a free-standing (101) film of 6 cation layers cut from tetragonal (P42/nmc) HfO2, indexed on a 3.6 × 3.6 × 5.2 Å cell, with 2 H2O taken up on each face, doped with 1 Al for Hf and 1 interstitial H per 45 Å² cell, dopants in the second cation layer at the face with the lower vacuum level before doping by PBEsol on r2SCAN+rVV10 geometries (remark: not checked against measurements; the doped film is only metastable) → solution energy (corundum and H2O consumed, monoclinic HfO2 formed) 0.540 eV per Al
initially bare Ge(100), with buckled dimers (p(2×2)), then modified (added F: 6.3 per nm²), recoil ejection of F from the surface, kick along the outward normal to the F atom, which has 1 F-Ge bond to the surface and is outermost, 1.28 nm² cell at 0 K by PBEsol on r2SCAN geometries (remark: the same calculation in r2SCAN missed its lab check on differences between elements' cohesive energies) → unrelaxed removal energy of neutral F (all atoms fixed) 5.03 eV
amorphous In-Ga-Zn oxide (In:Ga:Zn = 2:3:1), O atom (bonded to 3 In and 1 Ga at 1.90 to 2.34 Å), defect-free, quenched sample 3 by r2SCAN (remark: such values missed their lab check; a learned potential made the glass) → ¹⁷O quadrupole coupling constant (C_Q) 2.57 MHz, asymmetry ηQ of the quadrupole coupling tensor 0.85
fluorinated alpha-Al2O3(0001), 15.3 F/nm², top Al atom (originally bonded to 3 O and 3 F) carrying 3 OiPr (the surface has 3 F fewer), lateral cell area of 1.37 nm² by r2SCAN+rVV10 (remark: a state may be metastable) → atoms-in-molecules (AIM) Bader charge of Al 2.60 e, total ligand charge from Bader analysis -2.49 e, displacement of the Al atom away from the surface 0.31 Å, shortest surface bond of the Al atom 2.04 Å, remaining back-bond count of the Al atom to the surface 3
hafnium mononitride (HfN) (Fm-3m), Cd on the N site, chemical potentials bounded by the elemental phases or spontaneous vacancy formation, competing compounds not considered by PBEsol on r2SCAN geometries (remark: not checked against measurements) → Cd impurity formation energy in the Hf-rich limit, referenced to bulk Cd 6.89 eV, Cd impurity formation energy in the N-rich limit, referenced to bulk Cd 8.79 eV
α-cristobalite SiO2(101) with 2.4 OSiMe3 and 2.4 OH per nm², O atom (in COS; bonded to C, and to Si of the surface; accepting an H bond from O) of reacted COS (turned into C2H3OS (with CH3 from the slab, on Si)), coverage 0.61 per nm² by HSE06 ΔSCF on r2SCAN+rVV10 geometries (remark: not checked against measurements; one of several forms of this termination; other products may be lower) → O 1s BE shift (reference: O attached to C in COS vapor) -2.58 eV
bare m-ZrO2(001), etch step CF4(g) → CF3 (on 1 O and 1 Zr) + F (on 2 Zr) (CF4 breaking its C-F bond), periodic slab with a lateral area of 1.07 nm² by transition-state theory on r2SCAN+rVV10 (remark: not checked against measurements; the surface is metastable, as it has a lower form) → base-10 logarithm of the reaction rate in s⁻¹ per unoccupied site, starting from the gaseous reactant at 1 Torr and 25 °C -18.1, base-10 logarithm of the reaction rate in s⁻¹ per unoccupied site, starting from the gaseous reactant at 1 Torr and 250 °C -9.5, base-10 logarithm of the reaction rate in s⁻¹ per unoccupied site, starting from the gaseous reactant at 1 Torr and 600 °C -4.7, base-10 logarithm of the first-order rate constant in s⁻¹ for reaction of the adsorbed reactant at 25 °C -13.2, base-10 logarithm of the first-order rate constant in s⁻¹ for reaction of the adsorbed reactant at 250 °C -2.3, base-10 logarithm of the first-order rate constant in s⁻¹ for reaction of the adsorbed reactant at 600 °C 3.5
polar orthorhombic (Pca21) HfO2 with Mg on 6.25% of the cation sites and Nb on 12.5% of the cation sites, stress-free, one Hf26Nb4Mg2O64 SQS, homogeneous ferroelectric reversal, oxygen shifting across the cation planes via the Pbcm phase by PBEsol (remark: not checked against measurements) → ferroelectric switching barrier 160.1 meV per formula unit, energy offset of the reversed-polarization state from the starting state, without dopant migration 4.5 meV per formula unit, half of the polarisation reversal 2P_s along the c-axis 69.3 μC cm⁻²
monoclinic HfO2 (P21/c), Ca on Hf's site next to Ti on Hf's site, charge -1, spin 1/2, about C1 symmetry, nucleus: Ti with 6 O at 1.84 to 2.16 Å, part of the defect, 2.78 Å from the atom with the most spin by HSE06 (remark: transition-metal guests' couplings missed their lab check; this charge is never the stable one) → ⁴⁷Ti Fermi contact term a_iso 2.16 MHz, ⁴⁷Ti anisotropic hyperfine coupling b (A∥ = a + 2b) 0.09 MHz
magnesia (MgO) (Fm-3m), vanadium on the Mg site, charge +2, spin 1/2, about D4h symmetry, nucleus: Mg with 6 O at 2.06 to 2.13 Å, 3.01 Å from the atom with the most spin, mean of 4 alike by r2SCAN on HSE06 geometries → ²⁵Mg nuclear quadrupole coupling constant -1.53 MHz, net spin within the atom's Voronoi cell 0.002 electrons
zinc-blende indium(III) phosphide (F-43m), In-on-P antisite, charge +3, spin 1/2, about Cs symmetry, nucleus: In with 4 P at 2.54 to 2.57 Å, 6.52 Å from the atom with the most spin, mean of 2 alike by HSE06 (remark: this charge is never the stable one) → net spin within the atom's Voronoi cell 0.008 electrons, l = 0 projected spin population in the atom's PAW sphere 0.001 electrons, integrated p spin density inside the atomic PAW sphere 0.006 electrons, d contribution to the site's PAW-sphere spin magnetisation 0.003 electrons
reaction Mo((CH3)3CN)2(N(CH3)2)2* → Mo(CH3C(CH2)(CH3)N)((CH3)3CN)(N(CH3)2)2* + H* on Si-terminated Mo5Si3(110) by optB88-vdW//rev-vdW-DF2 (remark: the same calculation in rev-vdW-DF2 missed its lab check; the barrier may be too low, as DFT didn't follow the whole path) → energy barrier for the surface reaction from the adsorbed initial state 1.17 eV, ETS relative to the gas-phase reactant -1.27 eV
Sn atom inserted into amorphous Ru80P20, optimized from starting points in the largest free-volume pockets, avg. over sites by RPBE on r2SCAN geometries (remark: not checked against measurements; a learned potential made the glass) → solution energy with bulk tin as the reference state 0.84 eV, solution energy at the saddle point of the lowest-barrier hop, relative to bulk Sn 2.53 eV
thermal ALD of CuAl2 on Al-terminated θ-CuAl2(001) from Cu(hfac)(cod), then Al(C2H5)3, doses: 10 Pa for 2 s then 100 Pa for 10 s, with 5 s purges, cod: 1,5-cyclooctadiene, hfac: hexafluoroacetylacetonate by a mean-field microkinetic model on rev-vdW-DF2 (worse than guessing on published processes) (remark: this model missed its lab check; the precursor already loosens a ligand as it lands; the model has no sink for the precursor's carbon, so any that stays limits growth; saturation is unsure, as dense layers rebuild the surface; no growth of CuAl2, with solid Al2O3 favoured; that may be false, as this functional puts deposition too far uphill; the co-reactant alone keeps depositing its own metal) → net growth per cycle (GPC) of Al at 400 °C 0.22 atoms/nm², net growth per cycle (GPC) of Cu at 400 °C 0.0053 atoms/nm²
ruthenium monosilicide (RuSi) (Pm-3m), Sb on the Si site by optB86b-vdW on r2SCAN geometries (remark: not checked against measurements) → Sb impurity formation energy, referenced to bulk Sb and bulk Si 2.78 eV
F⁻-promoted hydrolytic cleavage of the Si–N bond of SiF3-N(SiH3)2 (a cluster representing silicon nitride) in water, explicit solvation by 3 further H2O, 1 mol dm⁻³ etchant, associative mechanism as an alternative to the lowest route found by ωB97M-V/SMD//B3LYP-D4 (remark: this method missed its lab check; ωB97M-V's Si-N barriers are far below those from measured etch rates) → largest free energy barrier at 25 °C measured from the reactants or any preceding minimum 36.4 kJ mol⁻¹